First-principles data

| Compound | Symmetry | Case | Method | Remark | Result |
|---|---|---|---|---|---|
| CsCaSbCl6 | P312, trigonal | (0001) plane strained biaxially by +1% | optB88-vdW | - | strain energy per atom 0.536 meV per atom; mean in-plane stress (negative in compression) 0.252 GPa |
| BaCuO2 | Cmmm, orthorhombic | uniaxial [010] strain of +0.8% | r2SCAN+rVV10 | - | strain energy per atom 0.699 meV per atom; σ_uniaxial (tensile > 0) 1.856 GPa |
| Cd2HgZnS4 | Pm | +3% biaxial strain in the (001) plane | Stillinger-Weber (force field) | - | strain energy per atom 15.80 meV per atom; mean in-plane stress (negative in compression) 3.500 GPa |
| ErP | Fm-3m | +3.6% biaxial strain in the (110) plane, other dimensions held | PET-OMat-S (machine-learned potential) | not the ground state | strain energy per atom 34.95 meV per atom; mean in-plane stress (negative in compression) 6.553 GPa |